Computed values

When a ruthenium interstitial in corundum (Al₂O₃) (charge 0, spin 1, about S6 symmetry, nucleus: Al with 6 O at 1.85 to 2.01 Å, 2.81 Å from the atom with the most spin, mean of 6 alike) is calculated with PBEsol on HSE06 geometries (remark: the ground state is unsure; the isotropic part lacks core polarization), the isotropic ²⁷Al hyperfine coupling a is -1.27 MHz and the axial ²⁷Al hyperfine coupling b (A∥ = a + 2b) is 0.71 MHz.

We ran HSE on a beryllium–germanium defect pair (Be_Al–Ge_Al) in AlN (charge -1, spin 1/2, about Cs symmetry, nucleus: Al with 4 N at 1.89 to 1.91 Å, 2.94 Å from the atom with the most spin, mean of 2 alike, the lower in isotropic coupling's size of 2 such) (remark: this charge is never the stable one; the isotropic part lacks core polarization) and found that its isotropic ²⁷Al hyperfine coupling a is -8.32 MHz and its axial ²⁷Al hyperfine coupling b (A∥ = a + 2b) is 0.32 MHz.